DFT results

According to DFT-r2SCAN, amorphous SiO2/largely crystalline HfO2 with a layer of Ac-Pb oxide containing 75% Ac and 25% Pb (remark: a learned potential made the glass) has a threshold shift of -0.815 V, an added thickness of 3.296 Å and an energy per cation from its crystalline oxide of -0.525 eV. At the DFT-r2SCAN level, amorphous SiO2/largely crystalline HfO2 with a layer of Li-Dy oxide containing 75% Li and 25% Dy (remark: a learned potential made the glass) shows a threshold shift of -0.707 V, an added thickness of 1.309 Å and an energy per cation from its crystalline oxide of -0.531 eV. At the DFT-r2SCAN level, amorphous SiO2/largely crystalline HfO2 with a layer of Ba-Dy oxide containing 75% Ba and 25% Dy (remark: a learned potential made the glass) shows a threshold shift of -1.202 V, an added thickness of 2.964 Å and an energy per cation from its crystalline oxide of -1.113 eV. At the DFT-r2SCAN level, amorphous SiO2/largely crystalline HfO2 with an oxide layer of 75% Y and 25% Mo (remark: a learned potential made the glass) shows a threshold shift of -0.419 V, an added thickness of 3.052 Å and an energy per cation from its crystalline oxide of -0.123 eV. According to DFT-r2SCAN, amorphous SiO2/largely crystalline HfO2 with a layer of B-Lu oxide containing 75% B and 25% Lu (remark: a learned potential made the glass) has a threshold shift of -0.133 V, an added thickness of 2.232 Å and an energy per cation from its crystalline oxide of 0.107 eV. At the DFT-r2SCAN level, amorphous SiO2/largely crystalline HfO2 with a layer of Na-Ti oxide containing 75% Na and 25% Ti (remark: a learned potential made the glass) shows a threshold shift of -1.309 V, an added thickness of 1.765 Å and an energy per cation from its crystalline oxide of -1.028 eV. At the DFT-r2SCAN level, the amorphous-SiO2/mostly crystalline HfO2 interface with an oxide layer of Ti at a dose of 10.9×10¹⁴ cations per cm² (remark: a learned potential made the glass; this method failed its lab check) shows a threshold shift of -0.198 V, an added thickness of 3.652 Å and an energy per cation from its crystalline oxide of 0.143 eV. According to DFT-r2SCAN, amorphous SiO2/largely crystalline HfO2 with a layer of In-Sn oxide containing 50% In and 50% Sn (remark: a learned potential made the glass) has a threshold shift of -0.106 V, an added thickness of 2.532 Å and an energy per cation from its crystalline oxide of 0.599 eV. At the DFT-r2SCAN level, amorphous SiO2/largely crystalline HfO2 with a layer of V-Be oxide containing 75% V and 25% Be (remark: a learned potential made the glass) shows a threshold shift of 0.000 V, an added thickness of 3.011 Å and an energy per cation from its crystalline oxide of -0.020 eV. According to DFT-r2SCAN, amorphous SiO2/largely crystalline HfO2 with a layer of La-Mg oxide containing 50% La and 50% Mg (remark: a learned potential made the glass) has a threshold shift of -0.512 V, an added thickness of 2.192 Å and an energy per cation from its crystalline oxide of -0.258 eV. According to DFT-r2SCAN, amorphous SiO2/largely crystalline HfO2 with a layer of Yb-Be oxide containing 75% Yb and 25% Be (remark: a learned potential made the glass) has a threshold shift of -0.310 V, an added thickness of 2.126 Å and an energy per cation from its crystalline oxide of 0.212 eV. At the DFT-r2SCAN level, amorphous SiO2/largely crystalline HfO2 with a layer of Sr-Ti oxide containing 75% Sr and 25% Ti (remark: a learned potential made the glass) shows a threshold shift of -0.927 V, an added thickness of 2.456 Å and an energy per cation from its crystalline oxide of -0.981 eV. At the DFT-r2SCAN level, amorphous SiO2/largely crystalline HfO2 with a layer of B-Sc oxide containing 50% B and 50% Sc (remark: a learned potential made the glass) shows a threshold shift of -0.208 V, an added thickness of 2.152 Å and an energy per cation from its crystalline oxide of 0.200 eV. According to DFT-r2SCAN, amorphous SiO2/largely crystalline HfO2 with a layer of Sm-Te oxide containing 50% Sm and 50% Te (remark: a learned potential made the glass) has a threshold shift of -0.492 V, an added thickness of 3.270 Å and an energy per cation from its crystalline oxide of -0.341 eV. At the DFT-r2SCAN level, amorphous SiO2/largely crystalline HfO2 with a layer of Nb-B oxide containing 75% Nb and 25% B (remark: a learned potential made the glass) shows a threshold shift of -0.247 V, an added thickness of 3.069 Å and an energy per cation from its crystalline oxide of 0.024 eV. At the DFT-r2SCAN level, amorphous SiO2/largely crystalline HfO2 with an oxide layer of 50% Al and 50% Ra (remark: a learned potential made the glass) shows a threshold shift of -0.494 V, an added thickness of 2.885 Å and an energy per cation from its crystalline oxide of -0.687 eV. At the DFT-r2SCAN level, amorphous SiO2/largely crystalline HfO2 with an oxide layer of 75% Be and 25% Ga (remark: a learned potential made the glass) shows a threshold shift of 0.144 V, an added thickness of 1.366 Å and an energy per cation from its crystalline oxide of 0.456 eV. At the DFT-r2SCAN level, amorphous SiO2/largely crystalline HfO2 with a layer of Ti-Y oxide containing 75% Ti and 25% Y (remark: a learned potential made the glass) shows a threshold shift of -0.105 V, an added thickness of 2.466 Å and an energy per cation from its crystalline oxide of 0.044 eV. At the DFT-r2SCAN level, amorphous SiO2/largely crystalline HfO2 with a layer of Sc-C oxide containing 75% Sc and 25% C (remark: a learned potential made the glass) shows a threshold shift of -0.112 V, an added thickness of 2.529 Å and an energy per cation from its crystalline oxide of 0.174 eV. According to DFT-r2SCAN, amorphous SiO2/largely crystalline HfO2 with an oxide layer of 75% Dy and 25% Gd (remark: a learned potential made the glass) has a threshold shift of -0.451 V, an added thickness of 2.540 Å and an energy per cation from its crystalline oxide of -0.101 eV. According to DFT-r2SCAN, amorphous SiO2/largely crystalline HfO2 with an oxide layer of 50% Be and 50% La, at 3.6×10¹⁴ cations/cm² (remark: a learned potential made the glass; this method failed its lab check) has a threshold shift of -0.301 V, an added thickness of 1.045 Å and an energy per cation from its crystalline oxide of -0.011 eV. According to DFT-r2SCAN, amorphous SiO2/largely crystalline HfO2 with a layer of Y-Gd oxide containing 75% Y and 25% Gd (remark: a learned potential made the glass) has a threshold shift of -0.417 V, an added thickness of 2.607 Å and an energy per cation from its crystalline oxide of -0.079 eV. According to DFT-r2SCAN, amorphous SiO2/largely crystalline HfO2 with a layer of Sr-Ca oxide containing 75% Sr and 25% Ca (remark: a learned potential made the glass) has a threshold shift of -1.085 V, an added thickness of 2.393 Å and an energy per cation from its crystalline oxide of -1.032 eV. At the DFT-r2SCAN level, amorphous SiO2/largely crystalline HfO2 with a layer of Y-Ta oxide containing 75% Y and 25% Ta (remark: a learned potential made the glass) shows a threshold shift of -0.205 V, an added thickness of 2.724 Å and an energy per cation from its crystalline oxide of -0.103 eV. According to DFT-r2SCAN, amorphous SiO2/largely crystalline HfO2 with a layer of Lu-Sr oxide containing 50% Lu and 50% Sr (remark: a learned potential made the glass) has a threshold shift of -0.801 V, an added thickness of 2.455 Å and an energy per cation from its crystalline oxide of -0.509 eV. According to DFT-r2SCAN, amorphous SiO2/largely crystalline HfO2 with an oxide layer of 75% Li and 25% Eu (remark: a learned potential made the glass) has a threshold shift of -0.708 V, an added thickness of 1.390 Å and an energy per cation from its crystalline oxide of -0.577 eV. According to DFT-r2SCAN, amorphous SiO2/largely crystalline HfO2 with a layer of Sr-Mg oxide containing 75% Sr and 25% Mg (remark: a learned potential made the glass) has a threshold shift of -1.016 V, an added thickness of 2.230 Å and an energy per cation from its crystalline oxide of -0.839 eV. At the DFT-r2SCAN level, amorphous SiO2/largely crystalline HfO2 with an oxide layer of 75% Ti and 25% Te (remark: a learned potential made the glass) shows a threshold shift of -0.373 V, an added thickness of 2.773 Å and an energy per cation from its crystalline oxide of 0.035 eV. At the DFT-r2SCAN level, amorphous SiO2/largely crystalline HfO2 with a layer of Al-Ca oxide containing 50% Al and 50% Ca (remark: a learned potential made the glass) shows a threshold shift of -0.407 V, an added thickness of 1.993 Å and an energy per cation from its crystalline oxide of -0.230 eV. At the DFT-r2SCAN level, amorphous SiO2/largely crystalline HfO2 with a layer of Ag-Sn oxide containing 50% Ag and 50% Sn (remark: a learned potential made the glass) shows a threshold shift of -0.548 V, an added thickness of 2.334 Å and an energy per cation from its crystalline oxide of 0.384 eV. According to DFT-r2SCAN, amorphous SiO2/largely crystalline HfO2 with a layer of Zr-Ta oxide containing 75% Zr and 25% Ta (remark: a learned potential made the glass) has a threshold shift of -0.126 V, an added thickness of 2.827 Å and an energy per cation from its crystalline oxide of 0.351 eV. According to DFT-r2SCAN, amorphous SiO2/largely crystalline HfO2 with a layer of Pb-Ce oxide containing 75% Pb and 25% Ce (remark: a learned potential made the glass) has a threshold shift of -0.707 V, an added thickness of 3.111 Å and an energy per cation from its crystalline oxide of -0.170 eV.